Simulation summary

| formula | symmetry | system | functional | remark | result |
|---|---|---|---|---|---|
| Sc3Rh2Ir | P-3m1 | 193Ir Mössbauer spectrum | r2SCAN | - | electric quadrupole splitting at the iridium nucleus 0.07 mm/s; zz component of the Ir electric-field-gradient tensor in its principal axis system 0.48 ×10²¹ V/m²; electric field gradient asymmetry η at the iridium nucleus 0.00 |
| Ba4PdAg | C2/c | - | r2SCAN+rVV10 | - | zz component of the Pd electric-field-gradient tensor in its principal axis system 0.83 ×10²¹ V/m²; electric field gradient asymmetry η at the palladium nucleus 0.68; magnitude of CQ(Pd) 13.3 MHz; frequency of the uppermost Pd NQR line 3.70 MHz; zz component of the Ag electric-field-gradient tensor in its principal axis system 1.82 ×10²¹ V/m²; electric field gradient asymmetry η at the silver nucleus 0.51 |
| La2Ag2Al | C2/m | - | r2SCAN | - | net magnetic moment μ 0.0 μ_B/atom |
| dhcp FeH | - | - | r2SCAN + SOC | - | magnetocrystalline anisotropy K 0.78 MJ/m³; magnetic anisotropy energy (MAE) 0.067 meV per magnetic atom; μ₀H_K 0.89 T; magnetic hardness parameter κ 0.45; theoretical maximum energy product 934 kJ/m³ |
| orthorhombic PdCrAs | Pnma | - | r2SCAN + SOC | - | magnetocrystalline anisotropy K 0.24 MJ/m³; magnetic anisotropy energy (MAE) 0.070 meV per magnetic atom; μ₀H_K 0.77 T |
| triclinic Pt₆Pd₂Ni₃ | P-1 | - | r2SCAN | - | electric field gradient asymmetry η at the palladium nucleus 0.47 |
| monoclinic In₃Ir₂Sr₃ | C2/m | - | r2SCAN | - | zz component of the Ir electric-field-gradient tensor in its principal axis system 15.5 ×10²¹ V/m²; electric field gradient asymmetry η at the iridium nucleus 0.29; magnitude of CQ(Ir) 305 MHz; frequency of the uppermost Ir NQR line 155 MHz |
| a-Te₀.₅₄S₀.₃₉Ge₀.₀₇ | - | - | r2SCAN+rVV10 | - | formation energy per atom 0.044 eV/atom |
| monoclinic BaPdSe₂O₆ | C2/c | - | r2SCAN + SOC | - | S (undoped, highest-σ direction, 900 K) -686 uV/K; thermoelectric power of the undoped crystal along its second-best conducting axis at 900 K 1164 uV/K |
| monoclinic IrSr₂K₃O₆ | C2/m | - | r2SCAN | - | zz component of the Ir electric-field-gradient tensor in its principal axis system 21.0 ×10²¹ V/m²; electric field gradient asymmetry η at the iridium nucleus 0.07 |
| Y2CoIn8 | P4/mmm | - | r2SCAN + SOC | - | orbital magnetic moment of cobalt with spins along the a axis 0.067 Bohr magnetons; m_orb(Co) for M ∥ c 0.057 Bohr magnetons |
| hexagonal Fe₃HfB₂ | P6/mmm | - | r2SCAN + SOC | - | m_orb(Hf) for M ∥ c -0.017 Bohr magnetons; orbital magnetic moment of hafnium with spins along the a axis -0.038 Bohr magnetons; orbital magnetic moment of boron with spins along the a axis -0.004 Bohr magnetons |
| 1:2 ordered perovskite Nb₂CaBa₃O₉ | - | - | r2SCAN | - | electron polaron mass 1.9 m₀ |
| trigonal Pt₄Pd₇Ir | P-3m1 | - | r2SCAN | - | zz component of the Ir electric-field-gradient tensor in its principal axis system 5.50 ×10²¹ V/m²; electric field gradient asymmetry η at the iridium nucleus 0.00; magnitude of CQ(Ir) 109 MHz; frequency of the uppermost Ir NQR line 54.3 MHz |
| tetragonal SnTiO₄ | I4₁md | at 300 kelvin | r2SCAN | - | phonon thermal conductivity 3.6 W/m-K; κL (isotopically pure) 3.6 W/m-K; lattice thermal conductivity of a polycrystal with 100 nm grains 3.0 W/m-K; lattice thermal diffusivity 1.3 mm²/s; Cv-weighted anharmonic phonon linewidth as % of frequency 7.8 |
| Ca2Al2O5 | Fmmm | Gd on Ca's site, in the growth that favours it most | r2SCAN with HSE06 band edges | - | E_form at the VBM (q = +1) -3.39 eV |
| rhombohedral Sr₂OCN₂ | R-3m | silicon replacing nitrogen (Si_N), Δμ at the growth limit of lowest defect ΔHf | r2SCAN with HSE06 band edges | - | E_form at the VBM (q = +2) 1.31 eV |
| orthorhombic AuCoTi₃ | Cmcm | 197Au nuclear gamma resonance (NGR) spectrum | r2SCAN | - | electric quadrupole splitting at the gold nucleus -1.55 mm/s; zz component of the Au electric-field-gradient tensor in its principal axis system -14.4 ×10²¹ V/m²; electric field gradient asymmetry η at the gold nucleus 0.26 |
| monoclinic AlInTe₃ | Cc | - | r2SCAN+rVV10 | - | Te rms displacement from equilibrium along a, ⟨u_a²⟩^(1/2), at 298 K 0.125 Å; square root of the b-axis mean-square displacement of Te at 298 K 0.123 Å; rms thermal displacement of Te atoms parallel to c at 298 K 0.131 Å |
| hexagonal IrNiTi | P6₃/mmc | - | r2SCAN | - | zz component of the Ir electric-field-gradient tensor in its principal axis system -22.2 ×10²¹ V/m²; electric field gradient asymmetry η at the iridium nucleus 0.00; magnitude of CQ(Ir) 438 MHz; frequency of the uppermost Ir NQR line 219 MHz |
| amorphous Al0.9La0.1O1.5 on InGaAs2 | - | - | r2SCAN | a learned potential made the glass; this method failed its lab check | mass density of the insulator 3.393 g/cm³; insulator's high-frequency relative permittivity ε∞ 2.827 |
| KBH4 | P42/nmc | K vacancy, in equilibrium with the phases into which the crystal would decompose | r2SCAN with HSE06 band edges | - | E_form at the VBM (q = +3) -1.69 eV |
| Rh2(SO4)3 | R-3 | at 300 K | r2SCAN | - | % of heat-carrying phonon scattering from 4ph processes 18; wave-like tunneling share of κL in percent 17 |
| tetragonal AlIn₃Sb₄ | I-42m | manganese replacing indium (Mn_In), defect at 4d (0, 0.5, 0.25), synthesis conditions under which it forms most readily | r2SCAN+rVV10 with HSE06 band edges | further charges may be stable | E_form at the VBM (q = 0) 0.98 eV; E_form at the VBM (q = -1) 1.11 eV |
| monoclinic Au₂PtCoLa₆ | P2₁/c | - | r2SCAN | - | zz component of the Au electric-field-gradient tensor in its principal axis system -12.3 ×10²¹ V/m²; electric field gradient asymmetry η at the gold nucleus 0.94; magnitude of CQ(Au) 162 MHz; frequency of the uppermost Au NQR line 92.4 MHz |
| Pt2MnSi | Cmcm | - | r2SCAN + SOC | - | m_orb(Mn) for M ∥ c 0.020 Bohr magnetons; orbital magnetic moment of platinum with spins along the a axis 0.011 Bohr magnetons; orbital magnetic moment of manganese with spins along the a axis 0.036 Bohr magnetons; orbital magnetic moment of silicon with spins along the a axis -0.007 Bohr magnetons |
| monoclinic Na₂ZnPO₅H | P2₁/c | at 300 kelvin | r2SCAN | - | % of heat-carrying phonon scattering from 4ph processes 12; wave-like tunneling share of κL in percent 31 |
| monoclinic KHC₃O₂ | P2₁/c | at 300 kelvin | r2SCAN | - | single-grain lattice thermal conductivity κl (b axis, 100 nm grain) 0.88 W/m-K |
| monoclinic Al₇ScN₈ | Cm | - | r2SCAN | signs depend on the cell's orientation | r11^el 0.08 pm/V; r53^el 0.39 pm/V; r51^el 0.03 pm/V |
| orthorhombic MgNa₂SiO₄ | Pna2₁ | at 300 kelvin | r2SCAN | - | frequency ω at which the normalized cumulative κL of 100 nm grains reaches 50% 128 cm^-1 |
| tetragonal Ir₄Ti₄Zr₅ | I4/m | 193Ir nuclear gamma resonance (NGR) spectrum | r2SCAN | - | electric quadrupole splitting at the iridium nucleus 2.65 mm/s; zz component of the Ir electric-field-gradient tensor in its principal axis system 16.5 ×10²¹ V/m²; electric field gradient asymmetry η at the iridium nucleus 0.49 |
| orthorhombic CrAuGeS₃ | Cmcm | - | r2SCAN | - | zz component of the Au electric-field-gradient tensor in its principal axis system -41.1 ×10²¹ V/m²; electric field gradient asymmetry η at the gold nucleus 0.03; magnitude of CQ(Au) 544 MHz; frequency of the uppermost Au NQR line 272 MHz |